Calculated properties

2H-SiC, -1.5% biaxial strain in the (11-20) plane by DD-r2SCANH → calculated smallest direct gap 5.296 eV; vs lab value: unstrained SiC (cubic, F-43m): smallest direct gap 6.0 eV (300 K)
SnSi6C [No. 6] by DFT-PBEsol → shear modulus (Hill average) 51.57 GPa, Young's modulus (Hill average) 131.0 GPa, Poisson's ratio (Hill average) 0.270, longitudinal speed of sound in a polycrystal 6.949 km/s, transverse speed of sound in a polycrystal 3.900 km/s, elastic Debye temperature 490.2 K
CaRuN [P42/mmc] by DFT-PBEsol → bulk modulus 129 GPa
TiSe [P63/mmc], -1% uniaxial strain along [0001] by DFT-r2SCAN (remark: without LO-TO splitting) → top optical phonon 270 cm-1